First-principles data

formula & symmetry & system & method & remark & result \\
\hline
Zr$_3$S$_3$Se$_2$Te & P3m1 & - & HISS & - & electronic density of states near the Fermi level (within about 0.4 eV) 0.162 states/eV per atom \\
CaLa$_3$Fe$_4$O$_{12}$ & Pm & neutral vacancy on the O sublattice (site 5 of 8), 40-atom host supercell & r2SCAN+rVV10 & - & electronic density of states near the Fermi level (within about 0.4 eV) 0.208 states/eV per atom; DOS spin polarization near E$_F$ -35.57 %; net spin magnetization integrated over the cell 36.84 Bohr magnetons; max. atomic spin moment m$_s$ 3.977 Bohr magnetons \\
Mo$_2$V$_2$S$_5$Se$_3$ & Pm & neutral Se-on-Mo antisite defect (next to 6 S), 24-atom host supercell & HISS & - & electronic density of states near the Fermi level (within about 0.4 eV) 0.206 states/eV per atom \\
Zr$_8$Ge$_2$C$_3$N$_3$ & P$\bar{3}$m1 & neutral vacancy on the C sublattice (site 2 of 2), 48-atom host supercell & PBEsol & - & electronic density of states near the Fermi level (within about 0.4 eV) 0.345 states/eV per atom \\
alpha-Ta2C & P-3m1 & Cl substituting for C, 25% Cl & PBEsol & - & electronic density of states near the Fermi level (within about 0.4 eV) 0.450 states/eV per atom \\
antiperovskite Ti$_3$TlC & - & - & MGGAC & - & electronic density of states near the Fermi level (within about 0.4 eV) 0.714 states/eV per atom \\
V$_4$HfTiO$_{10}$ & Amm2 & - & PBEsol & - & electronic density of states near the Fermi level (within about 0.4 eV) 0.621 states/eV per atom; DOS spin polarization near E$_F$ 95.54 %; max. atomic spin moment m$_s$ 1.498 Bohr magnetons \\
Zr$_2$VS$_4$Te$_2$ & Cm & - & r2SCAN & - & electronic density of states near the Fermi level (within about 0.4 eV) 0.358 states/eV per atom; DOS spin polarization near E$_F$ 60.23 %; max. atomic spin moment m$_s$ 1.509 Bohr magnetons \\
SrIrRh$_2$In$_4$ & C2/m & - & vdW-DF2 & - & electronic density of states near the Fermi level (within about 0.4 eV) 0.529 states/eV per atom \\
Ta$_3$Nb$_2$TiC$_6$ & P1 & neutral vacancy on the C sublattice (site 1 of 6), 24-atom host supercell & HSE06 & - & electronic density of states near the Fermi level (within about 0.4 eV) 0.262 states/eV per atom \\
Ti7C2N5 & R-3m & - & HISS & - & electronic density of states near the Fermi level (within about 0.4 eV) 0.265 states/eV per atom \\
Rh$_7$Ni & Fm$\bar{3}$m & neutral vacancy on the Rh sublattice (next to 2 Ni and 10 Rh), 32-atom host supercell & OFR2 & - & electronic density of states near the Fermi level (within about 0.4 eV) 1.427 states/eV per atom; DOS spin polarization near E$_F$ -1.70 %; max. atomic spin moment m$_s$ 0.832 Bohr magnetons \\
NiPtBi$_2$O$_8$ & P2/m & neutral Ni-on-Bi antisite defect, 24-atom host supercell & OFR2 & - & electronic density of states near the Fermi level (within about 0.4 eV) 0.501 states/eV per atom; DOS spin polarization near E$_F$ -7.30 %; net spin magnetization integrated over the cell 4.265 Bohr magnetons; max. atomic spin moment m$_s$ 1.233 Bohr magnetons \\
Os$_3$Pd$_4$ & C2/m & - & HSE06 & - & electronic density of states near the Fermi level (within about 0.4 eV) 0.725 states/eV per atom \\
GdNiAl & P$\bar{6}$2m & Zr on the Gd site, sublattice concentration 1/9 & r2SCAN & - & electronic density of states near the Fermi level (within about 0.4 eV) 0.679 states/eV per atom; DOS spin polarization near E$_F$ 5.93 %; net spin magnetization integrated over the cell 58.81 Bohr magnetons; max. atomic spin moment m$_s$ 7.165 Bohr magnetons \\
Hf$_2$TaS$_3$Te$_3$ & - & Bi on the Te site (site 2 of 3) in a sheet, sublattice concentration 1/9 & HSE12s & - & electronic density of states near the Fermi level (within about 0.4 eV) 0.333 states/eV per atom \\
MoCoNi$_2$Si$_5$ & I$\bar{4}$m2 & - & PBEsol & - & electronic density of states near the Fermi level (within about 0.4 eV) 0.455 states/eV per atom \\
Nb$_5$Te$_4$ & I4/m & W on the Nb site (7-fold site), sublattice concentration 1/15 & HSE06 & - & electronic density of states near the Fermi level (within about 0.4 eV) 0.470 states/eV per atom \\
MnSnSe$_4$ & - & two-dimensional crystal & r2SCAN & - & electronic density of states near the Fermi level (within about 0.4 eV) 0.214 states/eV per atom; DOS spin polarization near E$_F$ 23.39 %; max. atomic spin moment m$_s$ 3.411 Bohr magnetons \\
HfTi$_4$C$_2$N$_3$ & R3m & - & PBEsol & - & electronic density of states near the Fermi level (within about 0.4 eV) 0.327 states/eV per atom \\
Sc$_2$Pd$_2$Ge$_3$ & P2$_1$/m & - & PBEsol & - & electronic density of states near the Fermi level (within about 0.4 eV) 0.455 states/eV per atom \\
Fe1 O3 Tl1 & R-3, no. 148 & - & SCAN & not the ground state & electronic density of states near the Fermi level (within about 0.4 eV) 0.241 states/eV per atom; DOS spin polarization near E$_F$ -60.79 %; max. atomic spin moment m$_s$ 2.211 Bohr magnetons \\
CaIn$_6$Sn & P4/mmm & - & HSE06 & doubtful & electronic density of states near the Fermi level (within about 0.4 eV) 0.372 states/eV per atom \\
Sr2Ni2GeSi & P4mm & - & LAK & - & electronic density of states near the Fermi level (within about 0.4 eV) 0.688 states/eV per atom \\
Y$_5$Cd & P4/mmm & - & r2SCAN & - & electronic density of states near the Fermi level (within about 0.4 eV) 1.430 states/eV per atom; G$_{Hill}$ 20.86 GPa; polycrystalline Young's modulus (Hill) 53.51 GPa; elastic tensor component C$_{11}$ 68.73 GPa; elastic tensor component C$_{12}$ 18.75 GPa; elastic tensor component C$_{13}$ 35.13 GPa \\
Ti$_3$Ru$_2$Cu & P4/mmm & Au on the Cu site, sublattice concentration 1/4 & optPBE-vdW & - & electronic density of states near the Fermi level (within about 0.4 eV) 0.696 states/eV per atom \\
Mg$_3$Ni$_4$P$_4$ & C2/m & - & HSE06 & - & electronic density of states near the Fermi level (within about 0.4 eV) 0.285 states/eV per atom \\
Y$_6$Rh$_2$AlIn$_5$Ge$_4$ & Amm2 & - & r2SCAN & - & electronic density of states near the Fermi level (within about 0.4 eV) 0.322 states/eV per atom; enthalpy of mixing ΔH$_{mix}$ from the P$\bar{6}$2m end members Y$_3$RhAl$_3$Ge$_2$ and Y$_3$RhIn$_3$Ge$_2$ 1.497 meV per atom \\
Y6Sb5Se & C2/m & neutral Y vacancy (site 2 of 2), 36-atom cell & HSE06 & - & electronic density of states near the Fermi level (within about 0.4 eV) 0.137 states/eV per atom \\
Zr$_4$CuGa & I422 & neutral Zr-on-Ga antisite defect, 24-atom host supercell & r2SCAN & - & electronic density of states near the Fermi level (within about 0.4 eV) 0.938 states/eV per atom \\
rutile-type ruthenium oxide & - & Zr on the Ru site, sublattice concentration 1/8 & LDA & - & electronic density of states near the Fermi level (within about 0.4 eV) 0.660 states/eV per atom \\
InGa$_3$P$_4$ & Pm$\bar{3}$m & - & r2SCAN & - & electronic density of states near the Fermi level (within about 0.4 eV) 0.431 states/eV per atom \\